interstitial H in amorphous In2O3 (in cells of 150 atoms), E<sub>F</sub> at CBM, ½H<sub>2</sub> as reference state, 150-atom structure no. 4 by HISS (remark: a learned potential made the glass; not checked against measurements; includes a lasting rearrangement of the glass) → formation energy at the most stable site (charge -1, as a hydroxyl beside two trapped electrons) -0.31 eV
interstitial H in amorphous In-Mg-O with an In/Mg atomic ratio of 5/1, E<sub>F</sub> at CBM, ½H<sub>2</sub> as reference state, 145-atom structure no. 6 by r2SCAN meta-GGA (remark: a learned potential made the glass; not checked against measurements) → formation energy at the most stable site (charge +1) -1.80 eV, formation energy at the most stable site (charge -1, counting only the hydride at -1) 1.31 eV
H_i defect in amorphous In-Ga-Mg oxide, cation ratio In:Ga:Mg = 1:1:1, E<sub>F</sub> at CBM, ½H<sub>2</sub> as reference state, 154-atom structure no. 6 by DD-PBE0 (remark: a learned potential made the glass; not checked against measurements) → formation energy at the most stable site (charge +1) -0.17 eV, formation energy at the most stable site (charge -1, counting only the hydride at -1) -0.26 eV
interstitial H in amorphous In-Si oxide (In:Si = 14:1), 152-atom sample no. 6, Fermi level at the conduction band minimum, against ½H2 by HISS (remark: a learned potential made the glass; not checked against measurements; the trap may ionise in a larger cell; includes a lasting rearrangement of the glass) → formation energy at the most stable site (charge -1, as a hydroxyl beside two trapped electrons) 0.38 eV
H_i defect in amorphous In-Sn-Zn oxide, cation ratio In:Sn:Zn = 3:1:2, E<sub>F</sub> at CBM, ½H<sub>2</sub> as reference state, 145-atom structure no. 6 by HSE06 (relaxed in HSE06) (remark: a learned potential made the glass; not checked against measurements; includes a lasting rearrangement of the glass) → formation energy at the most stable site (charge -1, as a hydroxyl beside two trapped electrons) 0.50 eV
H_i defect in amorphous In-Si-Zn oxide, cation ratio In:Si:Zn = 3:1:2, E<sub>F</sub> at CBM, ½H<sub>2</sub> as reference state, 145-atom structure no. 6 by HISS (remark: a learned potential made the glass; not checked against measurements) → formation energy at the most stable site (charge +1) -0.64 eV, formation energy at the most stable site (charge -1, counting only the hydride at -1) 0.00 eV
interstitial H in amorphous Ga-Zn-O with an Ga/Zn atomic ratio of 5/1, E<sub>F</sub> at CBM, ½H<sub>2</sub> as reference state, 174-atom structure no. 6 by DD-PBE0 (remark: a learned potential made the glass; not checked against measurements; includes a lasting rearrangement of the glass) → formation energy at the most stable site (charge -1, as a hydroxyl beside two trapped electrons) -0.72 eV
interstitial H in amorphous In-Ge-O with an In/Ge atomic ratio of 5/1, E<sub>F</sub> at CBM, ½H<sub>2</sub> as reference state, 155-atom structure no. 4 by r2SCAN meta-GGA (remark: a learned potential made the glass; not checked against measurements) → formation energy at the most stable site (charge +1) -1.56 eV, formation energy at the most stable site (charge -1, counting only the hydride at -1) 0.93 eV